A Ga atom (neighbours O at 1.95, 2.01, 2.01, 2.02 and 2.34 Å; H at 1.54 Å; nearest metal Ga at 2.94 Å; 1.54 Å from the defect) at an O vacancy holding one H (charge -1; as H on metal; the missing O was bonded to 3 Ga; nearest metals Ga at 1.7 Å, Ga at 1.7 Å, Ga at 2.0 Å, Ga at 3.3 Å and Ga at 3.3 Å) in amorphous Ga2O3 was studied in LAK on r2SCAN geometries (remark: such values missed their lab check; a learned potential made the glass; metals trap two of the electrons), where its ⁷¹Ga quadrupolar coupling constant C_Q equals -29.8 MHz and its electric-field-gradient (EFG) asymmetry η equals 0.45.
Within r2SCAN with semicore states, a Ga atom (bonded to 4 O at 1.78 to 1.89 Å) in amorphous gallium zinc oxide with an atomic Ga:Zn ratio of 5:1 (pristine, quenched model 7) (remark: such values missed their lab check; a learned potential made the glass) is found to have a ⁷¹Ga quadrupolar coupling constant C_Q of -15.3 MHz.
Within HSE06 on r2SCAN geometries, a Ga atom (bonded to 5 O; to 6 O without the defect; 1.96 Å from the defect) at an O vacancy (charge 0; the missing O was bonded to 3 Ga; nearest metals Ga at 1.5 Å, Ga at 2.0 Å, Ga at 2.1 Å, In at 3.5 Å and Ga at 3.7 Å) in amorphous In-Ga oxide (In:Ga = 1:5) (remark: such values missed their lab check; a learned potential made the glass) is found to have a ⁷¹Ga quadrupolar coupling constant C_Q of 11.8 MHz.
A Ga atom (bonded to 6 O at 1.92 to 2.16 Å) in amorphous indium gallium oxide with an atomic In:Ga ratio of 1:2 (pristine, quenched model 8) was studied in r2SCAN with semicore states (remark: such values missed their lab check; a learned potential made the glass), where its ⁷¹Ga quadrupolar coupling constant C_Q equals 17.6 MHz.